Computed values

Calculations on vanadium incorporated on the tantalum sublattice (site 1 of 3) in 4Ha-tantalum diselenide (1 out of 12) with SevenNet-0 (machine-learned potential) (remark: doubtful: it includes the strain energy of another functional's geometry) yield a substitution energy E_sub of 0.19 eV.
With hybrid DFT (HSE06), we obtain for Ge substituting for Si (5-fold site) in Ba2Au4AgSi3 (space group C222) (1 in 9) a substitution energy E_sub of -0.22 eV.
Calculations on Y_{Ti} in rutile titanium dioxide (space group P4₂/mnm) (1 out of 8) with hybrid DFT (HSE06) (remark: doubtful: a missing or small moment may come from starting with too little spin, or none) yield a substitution energy E_sub of 2.57 eV.
With r2SCAN+SOC, we obtain for I substituting for Te in Y4C2Te (space group P21/m) (1 in 4) (remark: doubtful: it includes the strain energy of another functional's geometry) a substitution energy E_sub of 1.20 eV.
Calculations on Te_{Ge} in thortveitite-type scandium pyrogermanate (space group C2/m) (1 out of 6) with r2SCAN+D3(BJ) (remark: doubtful: the cell isn't fully relaxed) yield a substitution energy E_sub of 3.88 eV.
With DFT (PBEsol), we obtain for Cd_{As} in luzonite (Cu₃AsS₄) (1 out of 4) a substitution energy E_sub of -0.24 eV.
With hybrid DFT (HSE06), we obtain for Pb_{Cu} in orthorhombic CaLaCuSe₂Te (space group Cmcm) (1 out of 6) (remark: doubtful: it includes the strain energy of another functional's geometry) a substitution energy E_sub of 2.88 eV.
Calculations on Ga_{Sn} (site 1 of 2) in tetragonal MgZnSn₂As₄ (space group I-4) (1 out of 10) with SevenNet-0 (machine-learned potential) yield a substitution energy E_sub of -0.22 eV.
Calculations on Cd substituting for In (12-fold site) in Sc3Rh2In4 (space group P-6) (1 in 12) with r2SCAN+SOC (remark: doubtful: it includes the strain energy of another functional's geometry) yield a substitution energy E_sub of 0.65 eV.
Calculations on Au_{Pd} in tetragonal La₂Ir₃PdAl₄ (space group P-4m2) (1 out of 4) with DFT (PBEsol) yield a substitution energy E_sub of 0.61 eV.
With DFT (r2SCAN), we obtain for In substituting for Mn in MgMnHfSe4 (space group Imma) (1 in 4) a substitution energy E_sub of 0.97 eV.
Calculations on Na_{Hf} (6-fold site) in tetragonal Hf₃Si₂ (space group P4/mbm) (1 out of 18) with LAK (remark: doubtful: it includes the strain energy of another functional's geometry) yield a substitution energy E_sub of 3.09 eV.
Calculations on Pb_{Ag} in monoclinic Mg₃Ag₂Ga₉ (space group C2/m) (1 out of 4) with hybrid DFT (HSE06) yield a substitution energy E_sub of 1.43 eV.
With DFT (PBEsol), we obtain for Ge_{B} in tetragonal Al₃B₂As₅ (space group I-4m2) (1 out of 10) a substitution energy E_sub of -0.20 eV.
Calculations on Zr_{Ti} in 1T-titanium ditelluride (space group P-3m1) (1 out of 9) with r2SCAN+D3(BJ) yield a substitution energy E_sub of -0.54 eV.
Calculations on La substituting for V in scheelite-type ScVO4 (space group I41/a) (1 in 8) with r2SCAN+D3(BJ)-ATM yield a substitution energy E_sub of 3.65 eV.
With WC, we obtain for As substituting for Si (site 2 of 5) in GeSi5 (space group P-6m2) (1 in 40) (remark: doubtful: it includes the strain energy of another functional's geometry) a substitution energy E_sub of 0.32 eV.
Calculations on Te_{As} (site 3 of 3) in tetragonal Ga₇P₂As₅ (space group I-4m2) (1 out of 10) with AM05 (remark: doubtful: it includes the strain energy of another functional's geometry) yield a substitution energy E_sub of 1.22 eV.
Calculations on C_{O} in tetragonal LaYSbO₂ (space group I4mm) (1 out of 10) with DFT (PBEsol) yield a substitution energy E_sub of 8.87 eV.
With hybrid DFT (HSE06), we obtain for Pt_{Nb} in cubic niobium-tin (1 out of 24) a substitution energy E_sub of -1.50 eV.
With DFT (r2SCAN), we obtain for In_{Pb} in trigonal LiGaPb₂O₆ (space group P-31m) (1 out of 6) (remark: doubtful: it includes the strain energy of another functional's geometry) a substitution energy E_sub of -0.23 eV.
Calculations on Mo_{Ru} in tetragonal Ru₂IrCuAl₂ (space group P4/mmm) (1 out of 8) with SevenNet-0 (machine-learned potential) yield a substitution energy E_sub of -0.28 eV.
Calculations on S_{P} (site 1 of 2) in hexagonal zirconium monophosphide (space group P6₃/mmc) (1 out of 16) with MACE-MPA-0 (machine-learned potential) yield a substitution energy E_sub of 0.05 eV.
With BEEF-vdW, we obtain for Ag_{Sr} in monoclinic SrSc₂Te₄ (space group P2₁/m) (1 out of 4) (remark: doubtful: it includes the strain energy of another functional's geometry) a substitution energy E_sub of 3.88 eV.